Crystal; Space group; Method; Result
Na2HfBr6; C2/m; r²SCAN; "lowest optical phonon at the zone centre (negative if imaginary) 34.26 cm⁻¹; mean electronic relative permittivity 3.185; long-wavelength refractive index (mean over directions) 1.785"
Be4Se3O; P-43m; N12; "lowest optical phonon at the zone centre (negative if imaginary) 152.4 cm⁻¹; mean electronic relative permittivity 5.884; long-wavelength refractive index (mean over directions) 2.426; birefringence (extraordinary less ordinary index) 0.000"
CaTiPt2In; I-4m2; HISS; lowest optical phonon at the zone centre (negative if imaginary) 64.99 cm⁻¹
SrCu2O2; I4_1/amd; r2SCAN+D4; "lowest optical phonon at the zone centre (negative if imaginary) 56.05 cm⁻¹; long-wavelength refractive index (mean over directions) 2.364; birefringence (extraordinary less ordinary index) -0.071"